Simulation summary

Compound & Symmetry & Case & Theory & Remark & Surface energy per unit area [J/m2] \\
\hline
FeRhCu$_{2}$(100) slab & I$\bar{4}$m2 & 7.3-Å-thick slab & HSE06 & doubtful: it includes the strain energy of another functional's geometry & 1.8 \\
Sc$_{6}$As$_{2}$S(110) slab & C2/m & 10.6-Å-thick slab & PBEsol & - & 1.5 \\
ScGe2 & Cmcm & (001) surface, 5.7 Å film & PBEsol & - & 1.4 \\
Co$_{2}$NiB(100) slab & I$\bar{4}$ & 8.4-Å-thick slab & HSE06 & doubtful: it includes the strain energy of another functional's geometry & 2.1 \\